First-principles data

1. ferroelectric strontium bismuth tantalum oxide, Hf substituting for Sr (HfSr): DD-RSH-CAM d_NN(Hf–O) at q = +2 2.12 angstrom, Hf off-site displacement, q = +2 0.32 angstrom
2. ZrSiO4 [I41/amd], Hf on Si's site: r2SCAN meta-GGA (remark: this charge state isn't settled) d_NN(Hf–O) at q = +3 1.91 angstrom, Hf off-site displacement, q = +3 1.45 angstrom, d_NN(Hf–O) at q = 0 1.88 angstrom, Hf off-site displacement, q = 0 0.00 angstrom